According to DFT (r2SCAN), K4Pb2S2TeSe (space group Pm) has a density of 3.678 g/cm³, a mean distance to the nearest neighbour of 2.876 Å, a lattice constant a of 9.111 Å, a lattice constant b of 4.451 Å, a lattice constant c of 9.679 Å and a β of the conventional cell of 104.5 °.

According to DFT-PBEsol, the iron aluminum germanide Fe2AlGe (space group P4/mmm) has a density of 7.739 g/cm³, a mean distance to the nearest neighbour of 2.451 Å, a mean distance from Al to its 8 nearest neighbours of 2.451 Å and a mean distance from Ge to its 8 nearest neighbours of 2.451 Å.

At the DFT-PBEsol level, the cadmium palladium copper phosphide Cd2PdCuP2 (space group P-6m2) shows a density of 7.390 g/cm³, a mean distance to the nearest neighbour of 2.515 Å, a lattice constant a of 3.967 Å, a lattice constant c of 7.531 Å and a mean distance from the Cd site to its 12 nearest neighbours of 2.965 Å.

According to hybrid DFT (HSE06), Cs2MoOF5 (space group I4mm) has a density of 3.909 g/cm³, a mean distance to the nearest neighbour of 2.182 Å, a lattice constant a of 6.589 Å, a lattice constant c of 9.252 Å and a mean distance from the F site to its first shell of neighbours of 1.967 Å.

According to DFT (r2SCAN), intermetallic VAg3Au (space group Cmcm) (remark: not the ground state; doubtful) has a density of 11.51 g/cm³, a mean distance to the nearest neighbour of 2.785 Å, a lattice constant a of 3.937 Å, a lattice constant b of 21.27 Å, a lattice constant c of 3.940 Å and a mean distance from Au to its 12 nearest neighbours of 2.892 Å.

At the DFT (r2SCAN) level, intermetallic CaAgCu (space group P4/nmm) shows a density of 5.489 g/cm³, a mean distance to the nearest neighbour of 2.802 Å, a lattice constant a of 4.184 Å, a lattice constant c of 7.309 Å and a mean distance from the Ag site to its 8 nearest neighbours of 2.816 Å.

According to DFT (r2SCAN), Sc2B3C (space group Imm2) has a density of 3.934 g/cm³, a mean distance to the nearest neighbour of 1.979 Å, a lattice constant a of 3.030 Å, a lattice constant b of 7.124 Å, a lattice constant c of 5.254 Å and a mean distance from the Sc site to its 12 nearest neighbours of 2.497 Å.

According to DFT (r2SCAN), intermetallic YAg2In4 (space group P4/mmm) has a density of 7.796 g/cm³, a mean distance to the nearest neighbour of 2.930 Å, a lattice constant a of 4.720 Å, a lattice constant c of 7.303 Å and a mean distance from the Y site to its 14 nearest neighbours of 3.263 Å.

At the DFT (r2SCAN) level, NbSi (space group Cmcm) shows a density of 6.559 g/cm³, a mean distance to the nearest neighbour of 2.502 Å, a lattice constant a of 3.509 Å, a lattice constant b of 9.404 Å, a lattice constant c of 3.713 Å and a mean distance from the Nb site to its 7 nearest neighbours of 2.650 Å.

At the r2SCAN+D3(BJ) level, PoTe3Cl4 (space group Cm) shows a density of 5.104 g/cm³, a mean distance to the nearest neighbour of 2.678 Å, a lattice constant a of 13.52 Å, a lattice constant b of 4.100 Å, a lattice constant c of 10.67 Å and a β of the conventional cell of 126.2 °.

According to DFT (r2SCAN), magnesium sulfide (MgS) (space group Pmmn) has a density of 1.929 g/cm³, a mean distance to the nearest neighbour of 2.435 Å, a lattice constant a of 4.038 Å, a lattice constant b of 12.40 Å, a lattice constant c of 5.811 Å and a mean distance from the S site to its 4 nearest neighbours of 2.447 Å. As measured, MgS (cubic, Fm-3m) has a density of 2.68 g/cm³ (theoretical density).

At the DFT (r2SCAN) level, Sr2RuHgO6 (space group C2/m) shows a density of 6.847 g/cm³, a mean distance to the nearest neighbour of 2.064 Å, a lattice constant a of 9.992 Å, a lattice constant b of 5.634 Å, a lattice constant c of 5.801 Å and a β of the conventional cell of 121.7 °.

According to DFT (r2SCAN), Ti2AlSb3 (space group P-4m2) has a density of 6.632 g/cm³, a mean distance to the nearest neighbour of 2.827 Å, a lattice constant a of 3.826 Å, a lattice constant c of 8.348 Å and a mean distance from the Ti site to its 9 nearest neighbours of 2.902 Å.

At the DFT (r2SCAN) level, the magnesium cadmium zinc oxide MgCd2Zn2O5 (space group Imm2) shows a density of 5.684 g/cm³, a mean distance to the nearest neighbour of 2.022 Å, a lattice constant a of 3.338 Å, a lattice constant b of 3.345 Å, a lattice constant c of 24.06 Å and a mean distance from the O site to its 4 nearest neighbours of 2.063 Å.

At the DFT-PBEsol level, the manganese zinc selenide MnZnSe2 (space group R-3m) (remark: not the ground state) shows a density of 6.219 g/cm³, a mean distance to the nearest neighbour of 2.647 Å, a lattice constant a of 3.731 Å, a lattice constant c of 18.49 Å and a mean distance from the Zn site to its 12 nearest neighbours of 3.188 Å. When Zn0.5Mn0.5Se (alloy, wurtzite, P63mc) is measured, the density is 4.7869 g/cm³ (X-ray density, X-ray diffraction).

According to DFT (r2SCAN), intermetallic Sr2In (space group I4/mmm) has a density of 3.915 g/cm³, a mean distance to the nearest neighbour of 3.496 Å, a lattice constant a of 4.089 Å, a lattice constant c of 14.71 Å and a mean distance from the Sr site to its 12 nearest neighbours of 3.977 Å.

According to DFT (r2SCAN), CdZn3Te3S (space group Amm2) has a density of 5.420 g/cm³, a mean distance to the nearest neighbour of 2.519 Å, a lattice constant a of 4.294 Å, a lattice constant b of 8.521 Å, a lattice constant c of 12.11 Å and a mean distance from S to its 4 nearest neighbours of 2.482 Å.

At the DFT (r2SCAN) level, the lanthanum copper indium silicide LaCuIn2Si (space group Imm2) shows a density of 6.938 g/cm³, a mean distance to the nearest neighbour of 2.737 Å, a lattice constant a of 4.338 Å, a lattice constant b of 4.451 Å, a lattice constant c of 11.41 Å and a mean distance from the Cu site to its 10 nearest neighbours of 2.982 Å.

At the hybrid DFT (HSE06) level, the barium palladium oxide Ba2PdO4 (space group Cmmm) shows a density of 5.524 g/cm³, a mean distance to the nearest neighbour of 2.221 Å, a lattice constant a of 7.969 Å, a lattice constant b of 9.985 Å, a lattice constant c of 3.363 Å and a mean distance from the Ba site to its 6 nearest neighbours of 2.632 Å.

According to DFT (r2SCAN), intermetallic Ru2PtPd (space group P4/mmm) has a density of 14.66 g/cm³, a mean distance to the nearest neighbour of 2.707 Å, a lattice constant a of 3.829 Å, a lattice constant c of 3.891 Å and a mean distance from the Ru site to its 12 nearest neighbours of 2.722 Å.

At the DFT (r2SCAN) level, intermetallic Sr2ZnAl (space group R3m) shows a density of 3.083 g/cm³, a mean distance to the nearest neighbour of 2.984 Å, a lattice constant a of 4.490 Å, a lattice constant c of 24.77 Å and a mean distance from the Zn site to its 3 nearest neighbours of 2.592 Å.

According to r2SCAN+rVV10, ZnPb2I6 (space group C2/m) has a density of 5.783 g/cm³, a mean distance to the nearest neighbour of 3.001 Å, a lattice constant a of 15.99 Å, a lattice constant b of 4.362 Å, a lattice constant c of 10.56 Å and a β of the conventional cell of 104.6 °.

At the DFT (r2SCAN) level, BaCa2LaAu (space group P4/mmm) shows a density of 4.422 g/cm³, a mean distance to the nearest neighbour of 3.196 Å, a lattice constant a of 5.964 Å, a lattice constant c of 5.842 Å and a mean distance from the Au site to its 6 nearest neighbours of 2.962 Å.

At the DFT (r2SCAN) level, ZnGePAs (space group I212121) shows a density of 4.784 g/cm³, a mean distance to the nearest neighbour of 2.375 Å, a lattice constant a of 5.535 Å, a lattice constant b of 5.574 Å, a lattice constant c of 10.98 Å and a mean distance from the Zn site to its 4 nearest neighbours of 2.405 Å.

According to DFT-PBEsol, the tantalum niobium titanium nitride TaNbTiN3 (space group Amm2) has a density of 9.789 g/cm³, a mean distance to the nearest neighbour of 2.178 Å, a lattice constant a of 2.804 Å, a lattice constant b of 2.911 Å, a lattice constant c of 15.12 Å and a mean distance from the Ti site to its 6 nearest neighbours of 2.176 Å.

At the DFT (r2SCAN) level, KNa3SiCN4 (space group Cm) shows a density of 2.142 g/cm³, a mean distance to the nearest neighbour of 1.843 Å, a lattice constant a of 11.59 Å, a lattice constant b of 5.166 Å, a lattice constant c of 5.303 Å and a β of the conventional cell of 94.38 °.

According to hybrid DFT (HSE06), LiAgB2O4 (space group I-4) has a density of 4.911 g/cm³, a mean distance to the nearest neighbour of 1.675 Å, a lattice constant a of 4.499 Å, a lattice constant c of 6.697 Å and a mean distance from the O site to its 2 nearest neighbours of 1.493 Å.

At the DFT (r2SCAN) level, K2Ta2SeS3 (space group P3m1) shows a density of 6.215 g/cm³, a mean distance to the nearest neighbour of 2.668 Å, a lattice constant a of 3.470 Å, a lattice constant c of 15.76 Å and a mean distance from the K site to its 6 nearest neighbours of 3.113 Å.

At the DFT-PBEsol level, the rubidium lutetium indium iodide RbLuIn2I6 (space group R3) shows a density of 4.623 g/cm³, a mean distance to the nearest neighbour of 3.098 Å, a lattice constant a of 8.434 Å, a lattice constant c of 21.89 Å and a mean distance from the Lu site to its 6 nearest neighbours of 2.961 Å.

According to DFT (r2SCAN), the titanium zinc germanide Ti2ZnGe (space group I4/mmm) has a density of 6.400 g/cm³, a mean distance to the nearest neighbour of 2.774 Å, a lattice constant a of 3.940 Å, a lattice constant c of 7.813 Å and a mean distance from the Ge site to its 12 nearest neighbours of 2.778 Å.

According to DFT (r2SCAN), the calcium tantalum oxide CaTaO3 (space group Imma) has a density of 7.253 g/cm³, a mean distance to the nearest neighbour of 2.096 Å, a lattice constant a of 5.608 Å, a lattice constant b of 7.835 Å, a lattice constant c of 5.608 Å and a mean distance from the Ca site to its 12 nearest neighbours of 2.811 Å.

According to DFT (r2SCAN), CuHg2GaTe2S2 (space group P1) has a density of 6.757 g/cm³, a mean distance to the nearest neighbour of 2.444 Å, a lattice constant a of 5.988 Å, a lattice constant b of 6.000 Å, a lattice constant c of 7.124 Å and a mean distance from Te to its 4 nearest neighbours of 2.719 Å.